- tetragonal Cu$_2$HgS$_4$Sn (I-42m), +1.5% biaxial strain in the (001) plane: DFT-r2SCAN E$_{strained}$ − E$_{unstrained}$ 2.066 meV/atom, direction-averaged in-plane stress σ$_{ip}$ (positive for tension) 1.031 GPa
- trigonal Ag$_2$F$_6$Ti (P-31m): DFT-r2SCAN cell parameter a 5.502 angstrom, lattice parameter c 4.953 angstrom, density ρ 4.829 g/cc, mean nearest-neighbour distance 2.002 angstrom